{"compound": "one scandium atom incorporated on the titanium sublattice of TiSi at 5.1 Å below the Si/Ti-terminated (210) face", "system": "in the b < c < a setting", "method": "rev-vdW-DF2", "remark": "this method missed its lab check on pure metals", "Sc_Ti defect formation energy with chemical potentials from solid Sc and solid Ti [eV]": 0.18}